HSE06-D3(BJ)//r2SCAN+rVV10 run on silanol-terminated SiO₂(101) in the α-cristobalite structure, αOH = 4.9 OH/nm² (single silanols only), reaction O-H* + Fe(iPr-amd)2 → O-Fe(iPr-amd)* + HiPr-amd (first ligand exchange; iPr-amd = N,N'-diisopropylacetamidinato), surface cell area 1.63 nm² (remark: not checked against measurements) finished: adsorption energy before reaction (negative if bound) = -1.37 eV, reaction energy (from the separated reactants to the separated products) = -0.66 eV, reaction energy (from the separated reactants to the separated products, at the best site found) = -0.82 eV, reaction energy (from the separated reactants to the adsorbed products, before desorption) = -2.13 eV, desorption energy of the gaseous product = 1.47 eV